First-principles data

With r2SCAN meta-GGA, we obtain for N substituting for O (site 3 of 5) in Sc4Y2O9 in R3 (11.1% N) a total spin magnetic moment of the cell of 1 μB and a maximum site-projected spin moment of 0.669 μB.

With DFT (PBE), we obtain for a substitutional Si impurity at the P site (Si_P) (site 2 of 2) in hexagonal Lu4P2S3 in #187 (substituted fraction x = 1/6) (remark: doubtful) a total spin magnetic moment of the cell of 0.407 μB and a maximum site-projected spin moment of 0.060 μB.